DFT results

[r2SCAN, quasi-harmonic to first order] Rb2CN2 (space group C2/m): average linear CTE at 300 K (r2SCAN) = 26.9 ppm/K, thermodynamic Gruneisen parameter γ_th at T = 300 K from the r2SCAN meta-GGA = 1.47